First-principles data

[rev-vdW-DF2] BBB* on Si-terminated t-MoSi2(112): nearest-neighbour B_ads–Si_surf distance = 1.94 angstrom, nearest-neighbour B_ads–Mo_surf distance = 2.41 angstrom, length of the longest B-B bond within the adsorbed species = 1.68 angstrom
[optB88-vdW] adsorbed BH3 on the clean (001) surface of C54-TiSi2, coverage 0.64 per nm², intact (remark: may include a relaxation of the slab itself; the thin slab distorts; the surface is metastable, as it has a lower form; a bond of the surface opens): shortest interfacial B-Si bond, adsorbate B to substrate Si = 2.01 angstrom